Computed values

Q: What does DFT-PBE give for substitutional C on the B site (C_B) in orthorhombic OsB2 [Pmmn] (1 out of 16)?
A: The electronic DOS in a window of about ±0.4 eV centered on the Fermi energy is 0.256 states/eV per atom.

Q: What does WC give for Sc substituting for Sr in SrCuSb [P63/mmc] (25% Sc)?
A: The electronic DOS in a window of about ±0.4 eV centered on the Fermi energy is 0.342 states/eV per atom.

Task: estimate the DFT-PBE result for HgIn [R-3m].
Answer: electronic DOS in a window of about ±0.4 eV centered on the Fermi energy 0.446 states/eV per atom

Task: estimate the DFT-PBE result for a neutral Nb monovacancy (V_Nb) in NbC [P6_3/mmc] (36-site supercell).
Answer: electronic DOS in a window of about ±0.4 eV centered on the Fermi energy 0.468 states/eV per atom

Q: What does DFT-PBEsol give for Ta3NbC4 [Cmmm]?
A: The electronic DOS in a window of about ±0.4 eV centered on the Fermi energy is 0.323 states/eV per atom.

Task: estimate the DFT-PBEsol result for Cu4BiAs3S4 [Pm].
Answer: electronic DOS in a window of about ±0.4 eV centered on the Fermi energy 0.131 states/eV per atom

Q: What does DFT-PBEsol give for a neutral N vacancy (next to 3 Hf and 3 Zr) in HfZr2N3 [P-3m1] (24-atom cell)?
A: The electronic DOS in a window of about ±0.4 eV centered on the Fermi energy is 0.344 states/eV per atom.

Task: estimate the GFN1-xTB (tight binding) result for a neutral Se monovacancy (V_Se) in NbMoS2Se2 [P-6m2] (24-site supercell).
Answer: electronic DOS in a window of about ±0.4 eV centered on the Fermi energy 0.617 states/eV per atom